Simulation summary

Q: What does r2SCAN+rVV10 give for the etch step (*O)3SiF + HF(g) + HF(g) → (*O)2SiF2 + *OH + HF(g) (HF breaking the Si-O back bond, with a second HF as the proton's relay) on amorphous SiO2 surface with 1.4 free OH/nm² (Si site with initial bond lengths Si-F 1.58 Å and Si-O 1.63, 1.63, 1.65 Å, breaking the 1.65 Å bond, 1.45 nm² cell) (remark: not checked against measurements; one patch of a glass that a learned potential made; one site of one small amorphous model; other bonds change too; the surface is metastable, as it has a lower form)?
A: The reaction energy (from the separated reactants to the separated products) is -2.12 eV, the reaction energy (from the separated reactants to the adsorbed products, before desorption) is -2.63 eV and the desorption energy of the gaseous product is 0.51 eV.

Q: What does HSE06 ΔSCF on r2SCAN geometries give for a metal with a share of the trapped electrons at an O vacancy (charge 0) in amorphous InGaZnO4 (cooled at 270 K/ps) (remark: not checked against measurements; a learned potential made the glass; some sites aren't minima in HSE06; some sites include a lasting rearrangement of the glass)?
A: The core-level In 3d binding-energy shift (relative to its element's mean in the defect-free film, mean over 28 sites where that is In) is -0.28 eV, the core-level In 3d binding-energy shift (relative to its element's mean in the defect-free film, lowest of 28 sites where that is In) is -0.88 eV, the core-level In 3d binding-energy shift (relative to its element's mean in the defect-free film, highest of 28 sites where that is In) is 0.37 eV, the scatter (1σ) of the core-level In 3d binding-energy shift (over 28 sites where that is In) is 0.29 eV, the core-level In 3d binding-energy shift (relative to its element's mean in the defect-free film, mean over the 5 sites where it's bonded to 3 O) is -0.09 eV and the core-level In 3d binding-energy shift (relative to its element's mean in the defect-free film, mean over the 16 sites where it's bonded to 4 O) is -0.35 eV.

Task: estimate the r2SCAN meta-GGA result for a Na-on-Hf substitution (Na_Hf) in baddeleyite-type HfO2 (N↑ − N↓ equivalent to 1 μB at q = 0 and 0 μB at q = -1, higher-lying local minimum at q = -1).
Answer: mass-weighted displacement ΔQ between the charge states (0/-1) 4.54 amu^½ Å and largest displacement of an atom between the charge states (0/-1) 0.63 Å

Q: What does RPBE//rev-vdW-DF2 give for the reaction MoBr2* → MoBr* + Br* on Mo(110) precovered with 23.2 B per nm² (1.12 nm² cell) (remark: no saddle, as the path falls straight to the products; the top lies below the separated reactants or products)?
A: The energy of the proposed path's top above the adsorbed reactant is -0.11 eV and the energy of the proposed path's top above the separately adsorbed products is 0.39 eV.

Task: estimate the rev-vdW-DF2//r2SCAN+rVV10 result for AlMe3 adsorbed on Si(100)-(2×1), with one H on each dimer atom (coverage 0.85 per nm², intact) (remark: not checked against measurements; counts from the monomer, though the vapour can be largely dimers).
Answer: adsorption energy (negative if bound) -0.49 eV

Task: estimate the ωB97M-V with measured sublimation enthalpies result for the reaction Ru(CH3)Cp(CO)2(g) + 3 HCHO(g) → Ru(s) + 3 C2H2(g) + 5 CO(g) + 4 H2(g) (remark: this method missed its lab check).
Answer: reaction enthalpy at 298 K 6.80 eV